Simulation summary

## ordered In0.5Al0.5P0.5As0.5 [Pmm2], substitutional Pb on the In site, with 25% lead
optB86b-vdW results
calculated ε(lowest unoccupied) − ε(highest occupied): 0.000 eV

## Mg3S2Se [P3m1], Au substituting for Mg (next to 3 S and 1 Se), 1 in 12
HSEsol results
calculated ε(lowest unoccupied) − ε(highest occupied): 0.000 eV

## zincblende InSb [F-43m], neutral In vacancy, 32-atom supercell
GGA-PBEsol results
calculated ε(lowest unoccupied) − ε(highest occupied): 0.000 eV

## Bi3SbSeTe5 [P1], Sn substituting for Bi (next to 1 Se and 5 Te), 1 in 9
PBE+D3(BJ) results
calculated ε(lowest unoccupied) − ε(highest occupied): 0.000 eV

## Sb2Te3 [R-3m], neutral Te vacancy (3-fold site), 35-atom simulation cell, -1% equibiaxial strain parallel to (0001)
PBE+D3(BJ) results
calculated ε(lowest unoccupied) − ε(highest occupied): 0.000 eV

## tsumoite (BiTe), substitutional Sn on the Bi site (site 1 of 3), site fraction 1/18
PBE+D3(BJ) results
calculated ε(lowest unoccupied) − ε(highest occupied): 0.000 eV

## CdHgTe2 [Cm], neutral Cd vacancy (site 1 of 3), 36-atom cell
GGA-PBEsol results
calculated ε(lowest unoccupied) − ε(highest occupied): 0.000 eV

## InGa5N6 [R3], neutral Ga vacancy (site 2 of 3), 24-atom supercell
HSE06@PBE results
calculated ε(lowest unoccupied) − ε(highest occupied): 0.855 eV
total magnetization of the cell: 2.999 μ_B
largest local spin magnetic moment μ_spin: 0.270 μ_B

## Na3Ag2F5 [Immm], substitutional O on the F site (site 1 of 3), with 20% oxygen
GGA-PBE results
calculated ε(lowest unoccupied) − ε(highest occupied): 0.000 eV

## MoSSe [P-6m2], P substituting for S, 25% P
TPSS results
calculated ε(lowest unoccupied) − ε(highest occupied): 0.000 eV

## Hg2SSe [P3m1], Ga substituting for Hg (site 3 of 6), 1 in 18
GGA-PBE results
calculated ε(lowest unoccupied) − ε(highest occupied): 0.000 eV

## rutile MgF2, neutral H interstitial, 24-atom supercell
HSEsol results
calculated ε(lowest unoccupied) − ε(highest occupied): 3.982 eV
total magnetization of the cell: 1 μ_B
largest local spin magnetic moment μ_spin: 0.364 μ_B